Simulation summary

YAG (yttrium aluminum garnet), Mo_Al, 16a site, CN = 6 (O), d_avg = 1.92 Å / HSE06 hybrid DFT (remark: less sure for a partly filled d or f shell; the host's gap may be too narrow) / ε(+3/+2) − Ev 1.51 eV / Ec − ε(+3/+2) 4.78 eV / ε(+2/+1) − Ev 2.47 eV / Ec − ε(+2/+1) 3.83 eV / ε(+1/0) − Ev 3.51 eV / Ec − ε(+1/0) 2.78 eV
indium gallium zinc oxide [No. 160], Pt_Ga / G₀W₀@r2SCAN + r2SCAN relaxation energies (remark: spin-orbit coupling matters here, and is left out; less sure for a partly filled d or f shell; the host's gap may be too narrow; not converged with the cell's size; not checked against measurements) / ε(0/-1) − Ev 2.36 eV
rutile stannic oxide [No. 136], Al_Sn / DD-RSH-CAM (remark: the carriers may be the host's own; a charge may not be stable; the host's gap may be too wide; this method missed its lab check) / ε(+2/0) − Ev 1.49 eV / Ec − ε(+2/0) 2.65 eV
3C-silicon carbide [No. 216], Ge_C / HSE06 hybrid DFT (remark: a charge may not be stable) / ε(+2/+1) − Ev 0.01 eV / Ec − ε(+2/+1) 2.22 eV
θ-aluminium oxide, F_O-V_O, lowest-energy configuration for each charge state / HSE06 hybrid DFT (remark: not checked against measurements) / ε(+1/0) − Ev 5.77 eV / shift per unit pressure of the (+1/0) defect level measured from the valence band edge, ET − EV 12 meV/GPa / pressure coefficient of the (+1/0) transition level relative to the conduction band, as depth below the CBM 34 meV/GPa
ferroelectric orthorhombic zirconium oxide, C_Zr / DD-RSH-CAM / ε(0/-2) − Ev 5.02 eV / Ec − ε(0/-2) 1.45 eV
zinc-blende GaAs [F-43m], Br on As's site / HSE06 hybrid DFT (remark: not converged with the cell's size; spin-orbit coupling matters here, and is left out) / ε(+2/+1) − Ev 1.32 eV / Ec − ε(+2/+1) 0.04 eV
an extra Ga atom in amorphous silicon oxycarbide with 9% C and no H, mean over cells' lowest sites / DD-PBE0 on r2SCAN geometries (remark: not checked against measurements; the glass is a bond-switching model; charge or spin leaves the guest in some cells) / ε(+3/+2) − Ev 1.64 eV / ε(+2/+1) − Ev 1.97 eV
anatase (titania), C_Ti / HSE06 hybrid DFT (remark: the carriers may be the host's own; a charge may not be stable; the host's gap is unsure) / ε(+4/+3) − Ev 0.93 eV / Ec − ε(+4/+3) 2.75 eV
CuAu-ordered Ga₀.₅Al₀.₅As, Bi_Ga, alloy with ordered site occupancies / r2SCAN with HSE06 band edges (remark: spin-orbit coupling matters here, and is left out) / ε(+1/0) − Ev 0.82 eV / Ec − ε(+1/0) 1.03 eV
cubic gallium(III) phosphide, Si_Ga-V_P, lowest-energy configuration for each charge state / HSE06 hybrid DFT (remark: the pair may not be bound; not checked against measurements) / ε(+2/0) − Ev 0.86 eV / shift per unit pressure of the (+2/0) defect level measured from the valence band edge, ET − EV -53 meV/GPa / pressure coefficient of the (+2/0) transition level relative to the conduction band, as depth below the CBM 33 meV/GPa
interstitial Li inside the layer in free-standing monolayer 2H-MoTe2 / HSE06 hybrid DFT (remark: the same atoms are lower as another defect; such values missed their lab check) / ε(0/-1) − Ev 1.27 eV / Ec − ε(0/-1) 0.30 eV / (0/-1) charge transition level relative to the vacuum level -3.94 eV
an extra Mo atom in amorphous silicon oxycarbide with 9% C and no H, mean over cells' lowest sites / r2SCAN+rVV10 on r2SCAN geometries (remark: not checked against measurements; the glass is a bond-switching model) / ε(+2/+1) − Ev 1.56 eV / ε(+1/0) − Ev 2.26 eV
Nb on W's site beside N on S's site in free-standing monolayer 2H-WS2 / r2SCAN+rVV10 + SOC (remark: such values missed their lab check) / ε(0/-1) − Ev 0.66 eV / Ec − ε(0/-1) 1.05 eV / (0/-1) charge transition level relative to the vacuum level -5.06 eV / ε(-1/-2) − Ev 1.75 eV / Ec − ε(-1/-2) -0.04 eV / (-1/-2) charge transition level relative to the vacuum level -3.98 eV
h-BN (monolayer, free-standing), defect: Bi_N / HSE06 hybrid DFT (remark: such values missed their lab check) / ε(+1/0) − Ev 0.35 eV / (+1/0) charge transition level relative to the vacuum level -6.22 eV / ε(0/-1) − Ev 5.42 eV / (0/-1) charge transition level relative to the vacuum level -1.15 eV
an extra Ir atom in amorphous SiO2, mean over cells' lowest sites / HSE06 on r2SCAN geometries (remark: not checked against measurements; a learned potential made the glass) / ε(+3/+2) − Ev 0.22 eV / ε(+2/+1) − Ev 2.01 eV / ε(+1/0) − Ev 3.34 eV / ε(0/-1) − Ev 5.23 eV
wurtzite cadmium selenide, B_Se / r2SCAN+rVV10 with HSE06 band edges (remark: spin-orbit coupling matters here, and is left out) / ε(+3/0) − Ev 0.80 eV / Ec − ε(+3/0) 0.79 eV / ε(0/-1) − Ev 1.04 eV / Ec − ε(0/-1) 0.54 eV
ordered Hf₀.₅Zr₀.₅O₂ [No. 2], Y_Zr, alloy with ordered site occupancies / HSE06 hybrid DFT (remark: the host's gap may be too narrow; not checked against measurements) / ε(+1/-1) − Ev 0.88 eV / Ec − ε(+1/-1) 4.57 eV
cubic yttrium(III) oxide, V_O, lowest-energy configuration for each charge state / r2SCAN meta-GGA (remark: not checked against measurements) / ε(+2/+1) − Ev 2.27 eV / shift per unit pressure of the (+2/+1) defect level measured from the valence band edge, ET − EV -15 meV/GPa / pressure coefficient of the (+2/+1) transition level relative to the conduction band, as depth below the CBM 42 meV/GPa
alpha-TeO2 [P41212], P on O's site / HSE06 hybrid DFT (remark: the host's gap may be too narrow; not checked against measurements) / ε(+4/+2) − Ev 2.23 eV / Ec − ε(+4/+2) 1.98 eV
monoclinic hafnium dioxide, V_Hf, total magnetic moment 0 μB for q = 0 and 1 μB for q = -1 / HISS (remark: this method missed its lab check) / ε(0/-1) − Ev 2.51 eV / Ec − ε(0/-1) 4.07 eV
an adatom of O on free-standing monolayer GaS / HSE06 hybrid DFT (remark: the defect holds the carrier little better than the perfect sheet does; the same atoms are lower as another defect; such values missed their lab check) / ε(+1/0) − Ev -0.60 eV / Ec − ε(+1/0) 3.84 eV / (+1/0) charge transition level relative to the vacuum level -7.38 eV / ε(-1/-2) − Ev 3.75 eV / Ec − ε(-1/-2) -0.51 eV / (-1/-2) charge transition level relative to the vacuum level -3.03 eV
rhombohedral germanium monotelluride, Cuᵢ / HSE06 + a hydrogenic model with r2SCAN's band mass (remark: a lower state may be missing; spin-orbit coupling matters here, and is left out; less sure for a partly filled d or f shell; this method missed its lab check) / ε(+1/0) − Ev 0.73 eV / Ec − ε(+1/0) 0.00 eV
ordered Sc₀.₁₂₅Al₀.₈₇₅N [No. 8], H_N, chemically ordered alloy, 4b position with a first shell of 3 Al and 1 Sc at a mean radius of 1.91 Å / r2SCAN with HSE06 band edges (remark: the host's gap may be too narrow) / ε(-1/-2) − Ev 4.90 eV / Ec − ε(-1/-2) 0.45 eV
B-Ta2O5 [C2/c], Ge on Ta's site / r2SCAN with HSE06 band edges (remark: the carriers may be the host's own; a charge may not be stable; the host's gap is unsure; the carriers probably lie mostly on the host's atoms; this method missed its lab check) / ε(+1/0) − Ev 0.55 eV / Ec − ε(+1/0) 4.19 eV
ferroelectric LiTaO3 [R3c], Sb on Ta's site / HSE06 hybrid DFT (remark: the host's gap is unsure) / ε(0/-2) − Ev 4.52 eV / Ec − ε(0/-2) 0.97 eV
interstitial Mo inside the layer in free-standing monolayer 2H-MoSe2 / HSE06 hybrid DFT (remark: the same atoms are lower as another defect; such values missed their lab check) / ε(+1/0) − Ev 0.62 eV / Ec − ε(+1/0) 1.36 eV / (+1/0) charge transition level relative to the vacuum level -5.10 eV / ε(0/-1) − Ev 1.65 eV / Ec − ε(0/-1) 0.32 eV / (0/-1) charge transition level relative to the vacuum level -4.07 eV
w-aluminum nitride, Ca_Al, total magnetic moment 1 μB for q = 0 and 0 μB for q = -1 / HISS (remark: this method missed its lab check) / ε(0/-1) − Ev 1.46 eV / Ec − ε(0/-1) 5.16 eV
α-quartz SiO2 [P3221], interstitial N, net spin 0 μB at charge -1 and 1 μB at charge -2, in a metastable form at charge -1 / HISS (remark: one charge is never the lowest (negative U); this method missed its lab check) / ε(-1/-2) − Ev 7.07 eV / Ec − ε(-1/-2) 1.91 eV
added Co atom in a-SiCN:H (H content 39 at.%), averaged over the lowest-energy site in each cell / HSE06 on r2SCAN geometries (remark: not checked against measurements; the glass is a bond-switching model; this method may prefer other sites) / ε(+2/+1) − Ev 0.85 eV / ε(0/-1) − Ev 3.34 eV
adsorbed O adatom on a free-standing single puckered layer of SnSe / HSE06 hybrid DFT (remark: the same atoms are lower as another defect; one charge is never the lowest in HSE06 (negative U); such values missed their lab check) / ε(0/-1) − Ev 1.30 eV / Ec − ε(0/-1) 0.30 eV / (0/-1) charge transition level relative to the vacuum level -3.47 eV
interstitial O in amorphous Ga2O3, at a site where it rests at charge 0 as a peroxide ion, with O bonded to Ga at 1.92 Å, Ga at 2.08 Å, and O bonded to Ga at 1.89 Å, Ga at 2.10 Å / HSE06 hybrid DFT (remark: a learned potential made the glass; not checked against measurements, and a related check on crystals missed; one site in one model; includes a lasting rearrangement of the glass) / ε(0/-2) − Ev 2.00 eV